{"formula": "Li2CaSiO4", "sg": "I-42m", "case": "temperature: 300", "xc": "DFT (r2SCAN)", "maximum directional lattice thermal conductivity at 300 K from the Boltzmann transport equation with r2SCAN [W/(m·K)]": 8.85, "average lattice thermal conductivity κL at 300 K without isotope scattering (Boltzmann transport equation, r2SCAN) [W/(m·K)]": 7.98, "four-phonon scattering fraction for heat-carrying modes at 300 K from the Boltzmann transport equation with r2SCAN [%]": 13, "thermal-conductivity-weighted median phonon mean free path at 300 K from r2SCAN BTE calculations [nm]": 20.8}
{"formula": "tetragonal In2Te", "sg": "I4/mmm", "xc": "r2SCAN+rVV10", "calculated energy gap [eV]": 0.00}
{"formula": "antifluorite K2O", "sg": "Fm-3m", "case": "gap: G0W0", "xc": "the Bethe-Salpeter equation (on r2SCAN's bands, from G0W0's gap)", "calculated lowest dipole-allowed excitonic transition energy (using the G_0W_0 gap) [eV]": 3.39}
{"formula": "AlOBr", "sg": "Pmmn", "xc": "r2SCAN+rVV10", "formation energy from the elements [eV/atom]": -2.38}